First-principles data

When GaCu₂BSe₄(101) surface (I4̄) (top layer Se, then B, Se and Ga, from the bulk band edges) is calculated with HSE, the ionization potential (IP) is 5.80 eV.
When TaFeBa₂O₆(100) surface (Fm3̄m) (top layer Ba₂O₂, then FeTaO₄, from the bulk band edges) is calculated with HSE, the ionization potential (IP) is 4.19 eV.
We ran HSE on Sc₂TeS₂(001) surface (Immm) (top layer half a plane of Te, then Sc, from the bulk band edges) and found that its ionization potential (IP) is 6.56 eV.
We ran HSE on CuDyBaTe₃(001) surface (Cmcm) (top layer half a plane of BaCuTe, then Te, from the bulk band edges) (remark: 4f levels left out) and found that its ionization potential (IP) is 4.66 eV.